Computed values

compound	symmetry	case	theory	result
cubic Fe3Rh	Fm-3m	transition: Curie	PBE linear response, mean field	MFA Curie temperature from linear-response Jij 1527 K
monoclinic Mn3Se4	C2/m	transition: Curie	r²SCAN linear response, mean field	MFA Curie temperature from linear-response Jij 688 K
TiVF6	R-3	transition: Curie	r²SCAN linear response, mean field	MFA Curie temperature from linear-response Jij 376 K
rhombohedral CuCr3O6	R3	transition: Curie	r²SCAN linear response, mean field	MFA Curie temperature from linear-response Jij 670 K
trigonal FeCoSi	P-3m1	transition: Curie	PBE linear response, mean field	MFA Curie temperature from linear-response Jij 1181 K
cubic MnNi4In	F-43m	transition: Curie	PBE linear response, mean field	MFA Curie temperature from linear-response Jij 730 K
rhombohedral LiCoPdF6	R3	transition: Curie	r²SCAN linear response, mean field	MFA Curie temperature from linear-response Jij 578 K
cubic MnCoPtAl	F-43m	transition: Curie	r²SCAN linear response	MFA Curie temperature from linear-response Jij 1389 K; θCW (linear response) 1183 K; width of the magnon spectrum calculated by linear response 560 meV; spin stiffness D from linear-response theory 590 meV Å²
Ni9O8F2	C2/m	transition: Curie	r²SCAN linear response, mean field	MFA Curie temperature from linear-response Jij 546 K
rhombohedral FeCrO3	R-3	transition: Curie	r²SCAN linear response, mean field	MFA Curie temperature from linear-response Jij 642 K
orthorhombic VO2	Pca21	transition: Curie	r²SCAN linear response, mean field	MFA Curie temperature from linear-response Jij 559 K
tetragonal FeV2Se4	I41md	transition: Curie	r²SCAN linear response, mean field	MFA Curie temperature from linear-response Jij 429 K
Li5Ni8Al5O18	Cm	transition: Curie	r²SCAN+U linear response	MFA Curie temperature from linear-response Jij 432 K
Mn2NiBi2	P63mc	transition: Curie	PBE linear response, mean field	MFA Curie temperature from linear-response Jij 782 K
tetragonal Sr4CrOsTc2O12	P4/m	transition: Curie	r²SCAN linear response, mean field	MFA Curie temperature from linear-response Jij 945 K
cubic Fe3Si	Pm-3m	transition: Curie	PBE linear response, mean field	MFA Curie temperature from linear-response Jij 1308 K